Computed values

Within r²SCAN, monoclinic NiNa2KO2 (No. 14) is found to have a ⟨q_Bader⟩(K) of 0.75 e, a ⟨q_Bader⟩(Na) of 0.85 e, a ⟨q_Bader⟩(Ni) of 0.30 e and a ⟨q_Bader⟩(O) of -1.37 e.
tetragonal GaRh4La2As3 (No. 115) was studied in r²SCAN, where its ⟨q_Bader⟩(La) equals 1.59 e, its ⟨q_Bader⟩(Rh) equals -0.60 e, its ⟨q_Bader⟩(Ga) equals 0.32 e and its ⟨q_Bader⟩(As) equals -0.37 e.
CaGeSe2 (P4/mmm) was studied in r²SCAN, where its ⟨q_Bader⟩(Ca) equals 1.49 e, its ⟨q_Bader⟩(Ge) equals 0.72 e and its ⟨q_Bader⟩(Se) equals -1.10 e.
Within r2SCAN+rVV10, monoclinic TcK2CsBr8 (No. 10) is found to have a ⟨q_Bader⟩(Cs) of 0.87 e, a ⟨q_Bader⟩(K) of 0.85 e, a ⟨q_Bader⟩(Tc) of 1.43 e and a ⟨q_Bader⟩(Br) of -0.50 e.
Within r2SCAN+rVV10, monoclinic C12H12N4 (No. 14) is found to have a ⟨q_Bader⟩(C) of 0.21 e, a ⟨q_Bader⟩(H) of 0.04 e and a ⟨q_Bader⟩(N) of -0.74 e.
cubic IrGdK2O6 (No. 225) was studied in r²SCAN, where its ⟨q_Bader⟩(K) equals 0.85 e, its ⟨q_Bader⟩(Gd) equals 2.17 e, its ⟨q_Bader⟩(Ir) equals 2.49 e and its ⟨q_Bader⟩(O) equals -1.06 e.
orthorhombic PtPd3 (No. 65) was studied in r²SCAN, where its ⟨q_Bader⟩(Pd) equals 0.06 e and its ⟨q_Bader⟩(Pt) equals -0.19 e.
Within r2SCAN+rVV10, monoclinic GdTlSiSe4 (No. 4) is found to have a ⟨q_Bader⟩(Tl) of 0.64 e, a ⟨q_Bader⟩(Gd) of 1.88 e, a ⟨q_Bader⟩(Si) of 2.24 e and a ⟨q_Bader⟩(Se) of -1.19 e.
Within r²SCAN, tetragonal Fe3S (No. 82) is found to have a ⟨q_Bader⟩(Fe) of 0.42 e and a ⟨q_Bader⟩(S) of -1.25 e.
monoclinic Ti5LaBa4O15 (No. 12) was studied in r2SCAN+U, where its ⟨q_Bader⟩(Ba) equals 1.56 e, its ⟨q_Bader⟩(La) equals 2.18 e, its ⟨q_Bader⟩(Ti) equals 2.31 e and its ⟨q_Bader⟩(O) equals -1.33 e.
NbV2Rh (Ama2) was studied in r²SCAN, where its ⟨q_Bader⟩(Nb) equals 0.58 e, its ⟨q_Bader⟩(V) equals 0.68 e and its ⟨q_Bader⟩(Rh) equals -1.94 e.
Within r²SCAN, cubic ordered Rb0.875Na0.125Si (No. 205) is found to have a ⟨q_Bader⟩(Rb) of 0.75 e, a ⟨q_Bader⟩(Na) of 0.79 e and a ⟨q_Bader⟩(Si) of -0.75 e.